DFT results

Tetrakis(tert-butoxo)hafnium adsorbed on a full inhibitor layer of acetic acid (bound by AcOH → C2H3O2* + ½ H2; 7.6 per nm²) on bare ruthenium(0001) (1.57 nm² cell) was studied in r²SCAN+rVV10, where its d_min(H_molecule–H_inhibitor) equals 2.19 Å, its z(Hf, precursor) − z(top heavy atom, undisturbed layer) equals 4.8 Å and its sum of the Bader net atomic charges over the adsorbed molecule equals 0.01 e.